DFT results

r2SCAN+rVV10 gives the reaction Hf(NEtMe)4 → C12H31HfN4* + H* (by C-H scission; Hf(NEtMe)4 = tetrakis(ethylmethylamido)hafnium) at a full inhibitor layer of butanethiol (bound by BuSH → C4H9S* + ½ H2; 6.1 per nm²), less one molecule per cell, on bare W(110) (1.48 nm² cell) (remark: the reference layer relaxed to a lower form) a transition-state C–H distance (reacting atoms) of 1.71 Å, a transition-state H–W distance (reacting atoms) of 2.15 Å and a transition-state C–W distance (reacting atoms) of 2.65 Å.
r2SCAN+rVV10 predicts that the reaction Hf(NMe2)4 → C8H23HfN4* + H* (by C-H scission; Hf(NMe2)4 = tetrakis(dimethylamido)hafnium) at a full inhibitor layer of diethyl disulfide (bound by Et2S2 → 2 C2H5S*; 2.5 per nm²), less one molecule per cell, on bare ruthenium(0001) (1.57 nm² cell) (remark: an unconfirmed saddle) has a transition-state C–H distance (reacting atoms) of 1.59 Å, a transition-state H–Ru distance (reacting atoms) of 2.06 Å and a transition-state C–Ru distance (reacting atoms) of 2.43 Å.